abstraction Si(CH3)4(g) + CF3(g) → Si(CH2)(CH3)3(g) + CHF3(g) by ωB97X-D3(BJ) => r_C–H (new bond in product 2) 1.10 Å, second-product Mayer bond order for the newly created C–H bond 0.99, net charge on C in the second product from Hirshfeld population analysis 0.21 e
bare TiO2-terminated tetragonal SrTiO3(001) after adsorption of 14.9 HF per nm², reaction HF(g) → HF(surface, split or whole), 1.21 nm² cell by rev-vdW-DF2//r²SCAN+rVV10 (remark: not checked against measurements; a rebuilt layer, which a real surface needn't reach) => average reaction energy from zero to this coverage -1.29 eV, mean differential reaction energy over the coverage step from 9.9 per nm² to this coverage -0.88 eV
Al7 B1 N8 (Cm), Nb substitutional on Al, an ordered alloy, on the 4b site with 4 N neighbours at a mean 1.90 Å by DD-RSH-CAM => minimum Nb–N interatomic distance in charge state +2 1.84 Å, distance of the Nb atom from the lattice site, charge +2 0.12 Å, minimum Nb–N interatomic distance in charge state +1 1.97 Å, distance of the Nb atom from the lattice site, charge +1 0.13 Å, minimum Nb–N interatomic distance in charge state 0 2.00 Å, distance of the Nb atom from the lattice site, charge 0 0.22 Å
a-InGaO (In:Ga = 3:1), In atom (bonded to 6 O at 2.12 to 2.28 Å), defect-free, quenched sample 5 by r2SCAN meta-GGA (remark: such values missed their lab check, which had only other elements; a learned potential made the glass) => ¹¹⁵In nuclear quadrupole coupling constant (C_Q) 113 MHz, η (EFG) 0.22
hydroxylated α-cristobalite SiO2(101) (4.9 OH/nm², single silanols), etch step (*NH)2(*O)SiF + HF(g) + H2O(g) → (*NH)2SiF2 + *OH + H2O(g) (HF breaking the Si-O back bond, with H2O as the proton's relay; NH in place of two of the site's O neighbours), 1.63 nm² cell by HSE06-D3(BJ)//r²SCAN+rVV10 with a CCSD(T) cluster correction (remark: r2SCAN+rVV10 missed its lab check on barriers; a lower path may exist) => intrinsic activation barrier (referenced to the adsorbed reactants) 1.99 eV, TS energy relative to isolated reactants 0.89 eV, energy barrier for the back reaction from the adsorbed product complex 1.56 eV
gallium(III) phosphide, Mo substitutional on Ga, charge -1, atom: P with 1 Mo at 2.34 Å and 3 Ga at 2.36 Å, 2.3 Å from the defect by HSE06 ΔSCF on r²SCAN geometries (remark: such values missed their lab check, which had only other elements; one k-point can split like atoms by about 0.3 eV) => P 2p core-level binding energy shift from the defect-free crystal -0.61 eV
disilicon dinitride oxide (Cmc21), defect pair of a missing Si atom and a F substitutional on O, charge -1, C1 symmetry by PBEsol at r²SCAN's lattice => bond length r(F–Si) in the defect centre 1.593 Å
gallium(III) nitride, defect pair of a Li substitutional on Ga and a B substitutional on Ga, charge -1, spin 1/2, about C1 symmetry, nucleus: Ga with 4 N at 1.94 to 2.00 Å, 3.27 Å from the atom with the most spin by HSE06 hybrid DFT (remark: the isotropic part lacks core polarization) => ⁶⁹Ga principal hyperfine coupling constant (smallest in magnitude) -8.57 MHz, gallium-69 hyperfine parameter along the principal axis of second-strongest coupling -10.1 MHz, ⁶⁹Ga principal hyperfine coupling constant (largest in magnitude) -10.8 MHz
aluminum nitride, Fe substitutional on Al, charge 0, spin 5/2, about C3v symmetry, nucleus: Al with 4 N at 1.88 to 1.90 Å, 3.09 Å from the atom with the most spin, mean of 3 alike by DD-PBE0 on HSE06 geometries (remark: the isotropic part lacks core polarization) => ²⁷Al Fermi contact coupling A_iso 1.73 MHz, axial part b of the aluminum-27 hyperfine interaction (A∥ = A_iso + 2b) 0.69 MHz
SnS-type PbGeSSe monolayer with an upper Ge–S sublayer and a lower Pb–Se sublayer, relaxed from a polar start by DFT-LDA (remark: not checked against measurements) => energy of the valence band top measured from the vacuum level above -5.284 eV, E_CBM − E_vac (top side) -4.331 eV
amorphous In-Ga-Zn-O (In:Ga:Zn = 1:4:1), O atom (of a hydroxyl; neighbours Ga at 2.02 Å (which has 5 O), Zn at 2.04 Å (3 O), In at 2.29 Å (6 O); H at 0.974 Å; 0.97 Å from the defect) at interstitial H (charge -1; as a hydroxyl; nearest metals Zn at 2.3 Å, Ga at 2.3 Å, In at 2.5 Å, Ga at 2.8 Å and Ga at 3.0 Å) by HSE06 ΔSCF on r²SCAN geometries (remark: a learned potential made the glass; metals trap two of the electrons, and in HSE06 such forms are almost never as stable as charge +1; without the cell's charged background, about 0.2 eV higher per unit of positive charge) => O 1s core-level binding energy shift relative to the O average in the defect-free film 1.33 eV
theta-aluminum oxide, defect pair of a missing Al atom and a N substitutional on O, charge -2, spin 1, on the Al site with 4 O at a mean 1.77 Å and the O site with 3 Al at a mean 1.83 Å, about Cs symmetry, nucleus: O with 4 Al at 1.80 to 2.03 Å, 2.68 Å from the atom with the most spin, mean of 2 alike by r²SCAN on HSE06 geometries (remark: in a test radical the isotropic part was over 25% off the all-electron value) => a_iso(¹⁷O) -4.64 MHz, ¹⁷O dipolar hyperfine coupling T (A∥ = a_iso + 2T) -2.46 MHz
splitting of the Si(OH)-Si bond by OH⁻ at a (111)-type corner atom of a water-solvated ten-atom silicon cage with dangling bonds saturated by hydrogen, 3 further explicit waters, etchant at 1 mol/L, associative path by LC-ωPBE-D3(BJ)/SMD//B3LYP-D4 (remark: this method missed its lab check) => Gibbs free energy of the reactant complex relative to the separated reactants at 25 °C -14.7 kJ/mol, G(TS1) − G(separated reactants) for Si–O bond formation with H transfer at 25 °C 48.4 kJ/mol, relative Gibbs energy of the intermediate adduct (25 °C, separated reactants taken as zero) 22.9 kJ/mol, G_TS2 − ΣG(isolated reactants) at 25 °C (cleavage of the Si–Si bond and transfer of H) 47.2 kJ/mol, ΔG(separated reactants → product complex) at 25 °C -63.6 kJ/mol
ordered Hf0.5Zr0.5O2 (Pc), defect pair of an Y substitutional on Zr and a F substitutional on O, polar orthorhombic phase, Hf and Zr in alternate (001) planes, charge -1, spin 1/2, on the O site with 1 Hf and 2 Zr at a mean 2.11 Å, about C1 symmetry, nucleus: Zr with 6 O at 2.11 to 2.40 Å and 1 F at 2.19 Å, with the most spin by DD-PBE0 on HSE06 geometries (remark: hardly checked against measurements for such a metal; this charge is never the stable one; the orbital term is left out, and may be large; the isotropic part lacks core polarization) => anisotropic component (A∥ − A_iso)/2 of the ⁹¹Zr hyperfine tensor -13.2 MHz
Si(111) covered with hydrogen except at the reacting site, band of the Si-H stretch of SiH bonded to two Cl and Si (one mode per cell) at the reacting site after the step SiHCl3(g) → SiHCl2* + Cl* (at two neighbouring top atoms (bare Si and bare Si)), 1.2 nm² cell by DFT (PBEsol) (remark: not checked against measurements; the product may have lower forms; rough, from few k-points) => IR intensity per cell summed over both in-plane directions 92 km/mol
HCO(ads) on O-precovered Ru(0001) with an O areal density of 11.8 × 10^14 cm⁻², 1.02 nm² cell by optB88-vdW//rev-vdW-DF2 (remark: the same calculation in rev-vdW-DF2 missed its lab check on clean surfaces; an adsorbed state may be short-lived) => ΔE_ads relative to the clean surface (positive = weaker adsorption) 0.78 eV